First-principles data

formula  system  method  remark  result
dissociation of adsorbed Si₂H₆ into 2 adsorbed SiH₃ on Mo(110) at an O precoverage of 8.0 nm⁻²  surface cell area 1.12 nm²  optB88-vdW//rev-vdW-DF2  not checked against measurements; the layer rearranges into a higher form than its reference, and a lower one may exist; an adsorbate has partly split; an adsorbed state may be short-lived; it may split as it lands  reaction energy (each species adsorbed separately) -0.32 eV
clean Ru(0001)  reaction [C6H17N2Si]* + Ru(C6H6)(chd) → [C6H17N2Si]Ru(C6H6)* + chd (Ru(C6H6)(chd) = (benzene)(1,3-cyclohexadiene)ruthenium) at a full inhibitor layer of bis(dimethylamino)dimethylsilane (bound by SiMe2(NMe2)2 → SiC6H17N2* + ½ H2; 1.9 per nm²), 1.57 nm² supercell  rev-vdW-DF2//r2SCAN+rVV10  not checked against measurements  reaction energy (from the separated reactants to the separated products) 2.33 eV